crystal & symmetry & system & method & off-center displacement of Hf [Å] \\
\hline
α-alumina & R-3c, rhombohedral & Hf replacing Al (HfAl), charge state +1 & DFT (r2SCAN) & 0.11 \\
cubic indium arsenide & F-43m, cubic & Hf replacing In (HfIn), charge state +1 & DFT (r2SCAN) & 0.01 \\
zinc-blende indium phosphide & F-43m, cubic & Hf replacing In (HfIn), charge state +1 & DFT (r2SCAN) & 0.01 \\
ZnInGaO4 (indium gallium zinc oxide) & R3m, rhombohedral & Hf replacing Zn (HfZn), ordered model, q = +2 & DFT (r2SCAN) & 0.05 \\